DFT results

According to PBEsol+DMFT, the Ti-Ni-Al compound TiNiAl2 in P4/mmm has a largest persistent d-electron local moment in the paramagnet of 0.247 Bohr magnetons, a maximum instantaneous local moment of a d shell of 1.658 Bohr magnetons and a quasiparticle mass renormalisation of 1.247.
According to DFT-r2SCAN, TiNb2Mo3 in Cmm2 has a cell parameter a of 3.194 Å, a b of 4.541 Å and a c of 13.67 Å.
According to DFT-HSE06, a neutral Hf-on-Cr antisite (HfCr) in hafnium zirconium chromium nitride Hf2ZrCr2N5 in R-3m (supercell of 40 atoms) has a net spin magnetisation per cell of 19.45 Bohr magnetons and a maximum spin magnetic moment on a single atom of 2.699 Bohr magnetons.
According to DFT-r2SCAN, an Al-on-Zn substitution (AlZn) in zinc rhenium fluoride ZnReF6 in R-3 (1-in-4 replacement) has a cell parameter a of 5.029 Å, a c of 13.78 Å, an average distance from the dopant site to its 6 nearest neighbors of 1.823 Å and a change in average atomic volume of -3.029 %.
According to BEEF-vdW, Sn substituting for Al in CuGa4Al in I4/mcm (1 in 4) (remark: doubtful: it includes the strain energy of another functional's geometry) has a substitution energy E_sub of 0.65 eV.
According to DFT-r2SCAN, a Mg-on-Ga substitution (MgGa) (next to 1 As and 3 P) in As3 Ga2 In4 P3 in Pm (1-in-4 replacement) has a substitution energy E_sub of 0.04 eV.
At the DFT-HSE06 level, a scheelite GdNbO4(001) slab (5.5-Å-thick slab) shows an electron affinity χ of 2.42 eV.
At the DFT-r2SCAN level, a neutral Ag-on-Y antisite (AgY) in Y-Pt-Ag compound Y2PtAg in P4/mmm (supercell of 32 atoms) shows an average nearest-neighbor outward relaxation at the defect site of -0.010 Å and a maximum host-atom displacement of 0.602 Å.
According to rVV10, the Mg-La-Ag-In compound MgLaAgIn in F-43m has a near-Fermi-level density of states (DOS, window half-width ≈ 0.4 eV) of 0.442 states/eV per atom.
According to HSE06+D3(BJ), a sheet of HfTeSe4 in P2/m (2 layers) has an ionization potential of 5.89 eV.
According to r2SCAN+rVV10, a neutral Ta-on-Co antisite (TaCo) in Ta-Rh-Co-Zn compound TaRhCoZn in F-43m (32-atom cell, chemical potentials of the pure elements) (remark: doubtful) has a ΔE_f of 1.24 eV.
At the PET-OMat-S (machine-learned potential) level, the Ru-Ni-Cu-Al compound Ru6NiCu2Al5 in P4mm shows a bulk modulus K of 190 GPa.